* amorphous oxide with a metal composition of In:Ga:Zn = 2:3:1, O atom (bonded to 3 Ga; 2.81 Å from the defect) at an O vacancy holding one H (charge +1; as H on metal; the missing O was bonded to 2 In and 2 Ga; nearest metals Ga at 1.9 Å, Ga at 2.2 Å, In at 2.4 Å, In at 2.4 Å and Zn at 3.5 Å): r²SCAN (remark: not checked against measurements; a learned potential made the glass; without the cell's charged background, about 0.2 eV higher per unit of positive charge; with the core hole its sign may differ) initial-state O 1s core-level binding energy shift relative to the O average in the defect-free film -0.83 eV, change in the atom's initial-state O 1s binding energy on introducing the defect 0.08 eV
* N3≡Ga• dangling bond near the SiO2/GaN polar-face interfaces, 0.7 Å into the GaN from interface 1, the Ga face, (0001), of GaN against SiO2, total charge 0, reaction: Ga-Cl + H2O → Ga-OH + HCl: HISS (remark: one path at one site in one model; not checked against measurements) energy barrier from the initial state to the transition state 2.02 eV, reverse activation energy 0.33 eV, E_FS − E_IS 1.69 eV
* HfZrO4 (HZO) (Pc), titanium substituting for hafnium complexed with fluorine substituting for oxygen, polar orthorhombic phase, Hf and Zr in alternate (001) planes, charge 0, spin 1/2, on the O site with 2 Hf and 1 Zr at a mean 2.11 Å, about C1 symmetry, nucleus: Ti with 6 O at 2.02 to 2.43 Å and 1 F at 2.15 Å, part of the defect and with the most spin: DD-PBE0 on HSE06 geometries (remark: not checked against measurements) C_Q(⁴⁷Ti) 48.6 MHz
* Li/P co-doped rocksalt GaN with 12.5% Li and 12.5% P on the cation sites, zero pressure, one Ga36Li6P6N48 SQS: GGA-PBEsol (remark: not checked against measurements) cell length a 4.200 Å
* rs-AlN doped with 2.08 cation% Ca and 2.08 anion% O, zero pressure, one Al47CaN47O SQS: r2SCAN+rVV10 (remark: this method missed its lab check) energy referenced to the wurtzite polymorph 310.7 meV per formula unit
* isolated Sr atom on substrate-free 1H-NbS2 single layer with a through-thickness S divacancy, one S atom missing from each face at the same lateral site, at its adsorption site: rev-vdW-DF2 (remark: the same calculation in r2SCAN+rVV10 missed its lab check) magnitude of z relative to the sheet midplane 2.85 Å
* second transition state in the aqueous oxidation of the Si-Si bond of Si(OH)3-SiH2F (a cluster model of silicon) by peracetic acid, 3 further explicit waters, etchant at 1 mol/L, multistep oxidation; at this point: Si-O forms, Si-Si breaks and O-O breaks: B3LYP-D4/C-PCM Si-Si bond distance (bond to the leaving group) 2.392 Å, imaginary frequency magnitude 333 cm-1, Si-O distance (forming bond) 2.235 Å, angle of the bond being formed to the leaving-group bond 47 °
* W substitution for Si at the (114)[1-10] symmetric tilt GB in C11b-type MoSi2, Si-site substitution at the loosest site, GB area per solute 0.81 nm²: r²SCAN (remark: not checked against measurements; the solute relaxes over 1 Å off that site) energy of the segregated solute minus that of the solute on a substitutional site in bulk MoSi2 -2.40 eV
* initially clean GaAs(110) after adsorption of 4.4 H atoms per nm², lateral cell area of 1.35 nm²: r2SCAN+rVV10 ⟨q_Bader⟩ before modification, surface As sites taking up 1 added H -0.63 e, average Bader charge on surface As atoms with 1 added H, after surface modification -0.32 e, mean As–Ga back-bond length before modification, for back bonds that stay intact, surface As bonded to 1 of the added H 2.435 Å, mean d(As–Ga) of intact back bonds, post-modification, surface As with 1 added H 2.451 Å
* gas-phase dissociative electron attachment e⁻ + Sb(tBu)Cl2 → Sb(tBu)Cl + Cl⁻: PBE0-D3(BJ)//ωB97X-D3(BJ) (remark: not checked against measurements) reaction threshold energy from thermochemistry at 0 K -0.03 eV
* encounter complex for gas-phase conversion of WCl5 and Al(C2H5)3 into W(C2H5)Cl4 and Al(C2H5)2Cl by ligand exchange, doublet spin state: ωB97M-V//ωB97X-D3(BJ) (remark: not checked against measurements; strong spin-orbit coupling is left out) enthalpy minus the summed enthalpies of the isolated reactants, all at 298 K -38.7 kJ/mol
* Si(100)-p(2×2) (clean, buckled dimers), band of the antisymmetric Si-C stretch of CH3 bonded to Si (mixed with the rock of CH3 bonded to Si; the lower in wavenumber of 2 such; one mode per cell) at the reacting site after the step SiMe3Cl → SiMe3* + Cl*, lateral cell size 1.2 nm²: GGA-PBEsol (remark: the product may have lower forms) average length of the stretching bonds 1.879 Å